Formula & Symmetry & Theory & Reflectance at 450 nm [%] & Reflectance at 550 nm [%] & Reflectance at 633 nm [%] & Reflectance at 650 nm [%] \\
\hline
tetragonal ordered HgTe$_{0.25}$Se$_{0.5}$S$_{0.25}$ & I-42m & r2SCAN+rVV10 & 32 & 36 & 34 & 33 \\
rhombohedral intermetallic Ti$_{3}$Co$_{4}$Ga & R-3m & r2SCAN & 55 & 55 & 55 & 55 \\
tetragonal intermetallic Ca$_{4}$ZrPd$_{5}$ & P4/mmm & r2SCAN & 45 & 62 & 70 & 71 \\
RhIr2InB & P4/mmm & r2SCAN & 51 & 57 & 57 & 57 \\